Formula & Space group & System & Theory & Remark & Result \\
\hline
NbW intermetallic & Cmme & (010) surface plane, 9.1 Å thin film & DFT-LDA & - & calculated energy gap 0.00 eV \\
SiGe$_2$S$_6$ & C2 & - & WC & doubtful: it includes the strain energy of another functional's geometry & SiS$_2$–GeS$_2$ mixing energy (P3221 endmembers as reference) -1.691 meV per atom \\
M'-YTaO4 & P2/c & (010) surface, 16.3 Å film & HSE06@PBE & - & ionization energy 8.84 eV \\
hafnium niobium aluminum carbide HfNbAlC & P$\bar{3}$m1 & boron substituting for carbon (next to 6 Hf), on 1 of 8 sublattice sites & PET-OMAD-S (machine-learned potential) & - & ΔE$_{sub}$ 1.45 eV \\
Mg2Zn3O5 & R3m & neutral Zn vacancy (site 2 of 3), 30-atom cell, from the pure elements & PW91 & doubtful: it includes the strain energy of another functional's geometry & formation energy 5.88 eV \\
PtCu$_2$Al$_2$ intermetallic & - & thin film exposing the (001) face, ~13 Å thick ({110} of the parent tetragonal lattice), outermost Cu replaced by Ag & r2SCAN meta-GGA & - & work function 3.64 eV \\
TaW intermetallic & Cmmm & (010) surface plane, 11.5 Å thin film & DFT (PBE) & - & surface energy 2.72 J m-2 \\
chromium tin oxide CrSnO$_4$ & Cmmm & - & PBEsol+U & - & total magnetic moment per atom 0.33 Bohr magnetons per atom \\